First-principles data

formula  symmetry  case  method  remark  result
Ag2AlSc4Zn  #166  neutral silver-on-zinc antisite defect, 32-atom supercell  SCAN+rVV10  -  DOS near EF (about ±0.4 eV) 0.745 states/eV per atom
La5Ga2Sn  I4/mcm  -  DFT-HSE06  -  DOS near EF (about ±0.4 eV) 0.766 states/eV per atom
Mg3RuSc4  #123  neutral argon in an interstitial position, 32-atom supercell  DFT-r2SCAN  -  DOS near EF (about ±0.4 eV) 0.713 states/eV per atom
S5Sn4  #87  -  DFT-r2SCAN  -  DOS near EF (about ±0.4 eV) 0.375 states/eV per atom
Ni4Pt4Ru4Ta3Ti  #71  -  vdW-DF2  -  DOS near EF (about ±0.4 eV) 0.753 states/eV per atom
MoNTa  #129  -  DFT (LDA)  -  DOS near EF (about ±0.4 eV) 0.288 states/eV per atom
Co7Ni2Y3  #12  neutral cobalt monovacancy (6-fold site), 36-atom supercell  DFT-PBEsol  doubtful: it relaxed to a cell whose proportions differ from the given one's by over 8%  DOS near EF (about ±0.4 eV) 1.200 states/eV per atom; spin polarisation of the electronic states near the Fermi level -45.78 %; total spin moment ms of the cell 21.72 μ_B; largest atomic spin magnetic moment 1.220 μ_B
C2NSi3W6  #3  -  LAK  -  DOS near EF (about ±0.4 eV) 0.420 states/eV per atom
RuCo4In2Ga  I4mm  -  DFT-r2SCAN  -  DOS near EF (about ±0.4 eV) 0.561 states/eV per atom; spin polarisation of the electronic states near the Fermi level -13.48 %; largest atomic spin magnetic moment 1.760 μ_B
BiGe2InTe5  #156  aluminum incorporated on the indium sublattice, 1 of 4 replaced  DFT (LDA)  -  DOS near EF (about ±0.4 eV) 0.280 states/eV per atom
Hf6PtTe2  #157  neutral tellurium-on-hafnium antisite defect (11-fold site), 27-atom supercell  DFT-PBEsol  -  DOS near EF (about ±0.4 eV) 0.644 states/eV per atom
Ir2LaTi2  #139  neutral native titanium interstitial, 25-atom supercell  r2SCAN+SOC  -  DOS near EF (about ±0.4 eV) 0.772 states/eV per atom